First-principles data

P on Si's site next to P on Si's site in beta-Si3N4 (P63/m) (charge -1, spin 1/2, about C1 symmetry, nucleus: N with 2 Si at 1.64 Å, 2.45 Å from the atom with the most spin) was studied in HSE06 hybrid DFT (remark: this charge is never the stable one), where its ¹⁴N HFC principal value A$_{ii}$ (lowest in magnitude) equals 31.1 MHz, its intermediate-magnitude principal value of the ¹⁴N hyperfine tensor equals 31.2 MHz, its A(¹⁴N) principal value (largest in magnitude) equals 44.6 MHz and its core spin-polarisation contribution to the ¹⁴N Fermi contact term equals -3.78 MHz. Cl at the N position in AlN (aluminium nitride) (charge -1, spin 1/2, about Cs symmetry, nucleus: N with 4 Al at 1.88 to 1.99 Å, 1.99 Å from the atom with the most spin, mean of 2 alike) was studied in HSE06 hybrid DFT, where its ¹⁴N HFC principal value A$_{ii}$ (lowest in magnitude) equals 12.4 MHz, its intermediate-magnitude principal value of the ¹⁴N hyperfine tensor equals 12.4 MHz, its A(¹⁴N) principal value (largest in magnitude) equals 15.5 MHz and its core spin-polarisation contribution to the ¹⁴N Fermi contact term equals -0.68 MHz. Within HSE06 hybrid DFT, Fe on Si's site in Si2N2O (Cmc21) (charge +1, spin 3/2, about C1 symmetry, nucleus: N with 2 Si at 1.74 to 1.76 Å and 1 Fe at 1.80 Å, 1.8 Å from the atom with the most spin) (remark: the ground state is unsure) is found to have a ¹⁴N HFC principal value A$_{ii}$ (lowest in magnitude) of -1.52 MHz, an intermediate-magnitude principal value of the ¹⁴N hyperfine tensor of 5.13 MHz, an A(¹⁴N) principal value (largest in magnitude) of -6.69 MHz and a core spin-polarisation contribution to the ¹⁴N Fermi contact term of -0.61 MHz. A Si–vacancy defect pair (Si$_{\mathrm{Ga}}$–V$_{\mathrm{Ga}}$) in GaN (gallium mononitride) (charge -1, spin 1/2, about C1 symmetry, nucleus: N with 4 Ga at 1.94 to 1.96 Å, 2.97 Å from the atom with the most spin) was studied in HSE06 hybrid DFT, where its ¹⁴N HFC principal value A$_{ii}$ (lowest in magnitude) equals 2.72 MHz, its intermediate-magnitude principal value of the ¹⁴N hyperfine tensor equals 2.73 MHz, its A(¹⁴N) principal value (largest in magnitude) equals 8.73 MHz and its core spin-polarisation contribution to the ¹⁴N Fermi contact term equals -1.87 MHz.